DFT results

An Al atom (bonded to 4 O at 1.71 to 1.85 Å; 2.7 Å from the defect's centre; 4.4 Å into the amorphous Al2O3 from the interface) at an O vacancy (charge +2; 5.2 Å into the amorphous Al2O3 from the interface) in a stack of amorphous ZrO2 on amorphous Al2O3 was studied in PBEsol ΔSCF on HSE06 geometries (remark: atoms' shifts narrowly missed their lab check; one small model of the interface; includes a wider rearrangement of the stack; the frozen core made Al's shifts 12% off in test molecules), where its Al 2p core-level shift with respect to the mean binding energy in the interior of a-Al2O3 without the defect equals 1.17 eV, its initial-state (IS) core-level shift ΔE_IS of Al 2p, with the mean binding energy inside the defect-free amorphous Al2O3 taken as zero equals 1.19 eV and its Al 2p CLS, screening part (ref. mean line inside defect-free a-Al2O3) equals -0.02 eV.
The C–vacancy complex (C_O–Va_O) in ordered Hf0.5Zr0.5O2 (Pc) (polar orthorhombic phase, Hf and Zr in alternate (001) planes, charge +1, spin 1/2, on the O site with 2 Hf and 2 Zr at a mean 2.19 Å and the O site with 2 Hf and 2 Zr at a mean 2.19 Å, about C1 symmetry, nucleus: Hf with 7 O at 2.03 to 2.26 Å, 4.45 Å from the atom with the most spin) was studied in hybrid DFT (HSE06) (remark: this charge is never the stable one), where its spin density integrated over the atom's Voronoi cell equals 0.006 electrons, its integrated p spin density inside the atomic PAW sphere equals 0.001 electrons and its integrated d spin density inside the atomic PAW sphere equals 0.006 electrons.